Simulation summary

Compound, System, Functional, Remark, Result
rock salt GaN with Be on 8.33% of the cation sites and Hf on 8.33% of the cation sites, "stress-free, one quasi-random Ga40Be4Hf4N48 cell", r²SCAN+rVV10, -, effective CN of Ga 5.8; mean bond length around Ga 2.103 angstrom; effective CN of Hf 5.9; mean bond length around Hf 2.169 angstrom; effective CN of Be 3.0; mean bond length around Be 1.714 angstrom
layered hexagonal (held flat) GaN with Be on 8.33% of the cation sites and Sn on 8.33% of the cation sites, "stress-free, one quasi-random Ga40Be4Sn4N48 cell", r²SCAN+rVV10, -, effective CN of Ga 3.5; mean bond length around Ga 1.931 angstrom; effective CN of Be 3.0; mean bond length around Be 1.742 angstrom; effective CN of Sn 4.1; mean bond length around Sn 2.044 angstrom
tetragonal (P42/nmc) Hf0.25Zr0.75O2 with Ga on 12.5% of the cation sites and compensating vacancies on 3.12% of the O sites, "stress-free, one quasi-random Zr21Hf7Ga4O62 cell", r²SCAN+rVV10, "the tetragonal cell is distorted, and is tetragonal only on average", effective CN of Ga 4.3; mean bond length around Ga 1.894 angstrom; effective CN of Zr 6.6; mean bond length around Zr 2.145 angstrom; effective CN of Hf 6.7; mean bond length around Hf 2.134 angstrom